Simulation summary

Q: What does HSE06 give for a substitutional cadmium impurity at the carbon site in 4H-SiC (4H structure, hexagonal C lattice site, charge-neutral, spin moment 2 μ_B) (remark: its small supercell probably lowers the symmetry; from a small supercell, whose images affect the defect strongly)?
A: The nearest-neighbor Cd–Si distance is 2.25 Å, the spring constant for stretching between cadmium and the closest silicon atom is 15.7 eV/Å², the distance from Cd to each of its 2nd to 4th closest Si neighbours is 2.28 Å and the radial force constant k_r between Cd and each of the 2nd to 4th closest neighbouring Si atoms is 12.8 eV/Å².